First-principles data

* LaIrSe3 [Pnma]: r²SCAN+rVV10 mass per unit volume 8.52 g/cm^3, energy of cohesion 5.31 eV per atom
* RbCu2PaS4 [C2/m]: r2SCAN meta-GGA mass per unit volume 4.89 g/cm^3, energy above the lowest-energy combination of other phases -88 meV/atom, energy of cohesion 4.64 eV per atom
* Sr3ScIrO6 [R-3c, No. 167]: r2SCAN meta-GGA mass per unit volume 6.58 g/cm^3, energy of cohesion 5.83 eV per atom
* CoZr4(AsO4)6 [P-1]: r²SCAN+U mass per unit volume 3.84 g/cm^3, energy above the lowest-energy combination of other phases 13 meV/atom
* V3Mo2Re4N8 [P31m, No. 157]: r2SCAN meta-GGA mass per unit volume 11.52 g/cm^3, energy above the lowest-energy combination of other phases 37 meV/atom, energy of cohesion 6.15 eV per atom, D(EF) 0.24 per eV per atom
* SrSiAs2 [I-42d, No. 122]: r2SCAN meta-GGA mass per unit volume 4.33 g/cm^3, energy above the lowest-energy combination of other phases 31 meV/atom, energy of cohesion 3.80 eV per atom
* CePt8 [I4/mmm, No. 139]: r2SCAN meta-GGA mass per unit volume 19.13 g/cm^3, energy above the lowest-energy combination of other phases 85 meV/atom, energy of cohesion 5.93 eV per atom, D(EF) 0.90 per eV per atom
* Li2GdAlNb20O32 [P1]: r2SCAN meta-GGA mass per unit volume 5.76 g/cm^3, energy above the lowest-energy combination of other phases 123 meV/atom, energy of cohesion 6.62 eV per atom
* zinc-blende gallium(III) arsenide: r2SCAN meta-GGA mass per unit volume 5.27 g/cm^3, energy above the lowest-energy combination of other phases -451 meV/atom, energy of cohesion 3.30 eV per atom [lab value: density = 5.3169 g/cm³ (single crystal, 298 K), cohesive energy = 3.26 eV per atom (printed per chemical bond, four bonds per atom pair)]
* ScZrW3C5 [P3m1, No. 156]: r2SCAN meta-GGA mass per unit volume 11.22 g/cm^3, energy above the lowest-energy combination of other phases 38 meV/atom, energy of cohesion 7.59 eV per atom, D(EF) 0.37 per eV per atom
* Si15BC16 [Cm]: r²SCANh mass per unit volume 3.18 g/cm^3, energy above the lowest-energy combination of other phases 76 meV/atom
* PdSn2 [I41/acd]: r2SCAN meta-GGA mass per unit volume 8.72 g/cm^3, energy above the lowest-energy combination of other phases 7 meV/atom, energy of cohesion 3.87 eV per atom, D(EF) 0.34 per eV per atom
* SrZr3C2N2 [R-3m, No. 166]: r2SCAN meta-GGA mass per unit volume 6.21 g/cm^3, energy above the lowest-energy combination of other phases 47 meV/atom, energy of cohesion 6.72 eV per atom, D(EF) 0.10 per eV per atom
* hexagonal potassium lanthanum tetrafluoride [P-6, No. 174]: r2SCAN meta-GGA mass per unit volume 4.55 g/cm^3, energy of cohesion 5.40 eV per atom
* TaIrSn [P-4m2, No. 115]: r2SCAN meta-GGA mass per unit volume 13.63 g/cm^3, energy of cohesion 6.61 eV per atom, D(EF) 0.016 per eV per atom
* Ta5Pt2 [I4/mmm, No. 139]: r2SCAN meta-GGA mass per unit volume 17.77 g/cm^3, energy of cohesion 7.70 eV per atom, D(EF) 0.835 per eV per atom